Computed values

[DFT (r2SCAN)] LaAg4Ga2 (Cmmm), (041) slab: surface energy per unit area = 0.96 J/m2